Calculated properties

With DFT (PBEsol), we obtain for monoclinic La4 Mn2 Ni3 Pt3 Si8 (space group #5) a calculated band gap of 0.00 eV.
Calculations on a (010) film of Sc2PtPdGa4 (about 8 Å thick (on the ordered crystal's own axes), with Al for the outermost Ga) with hybrid DFT (HSE06) yield a calculated band gap of 0.00 eV.
Calculations on InGaAl8As4Sb6 (space group Pm) with mTASK yield a calculated band gap of 1.29 eV.
With DFT (PBEsol), we obtain for Li2RhGa (space group F-43m) a calculated band gap of 0.00 eV.